Calculated properties

When CaPt2Zn3 (P6/mmm, no. 191) is calculated with DFT (PBEsol), the softest optical mode frequency at q = 0 (negative if unstable) is 88.30 cm^-1, the ρ_ab (phonon-limited, 300 K) is 15.73 micro-ohm cm, the e-ph resistivity at 300 K (I ∥ c) is 5.035 micro-ohm cm, the λ_ep is 0.314 and the 300 K electron mean free path is 12.63 nm.
When Mg2CdZnSe4 (Cm, no. 8) is calculated with DFT (PBEsol), the static dielectric constant is 8.8.
We ran r2SCAN+rVV10+SOC on In2Ga2PAs3 (P3m1, no. 156) (uniaxial strain ∥ [0001]: +3.6%, transverse dimensions constant) and found that its strain-induced change in total energy is 13.61 meV atom⁻¹ and its applied uniaxial stress (σ > 0 for tension) is 4.777 GPa.
When B2PAs (I-42d) is calculated with r2SCAN+D3(BJ) (remark: without LO-TO splitting), the top zone-centre optical mode is 803 cm^-1.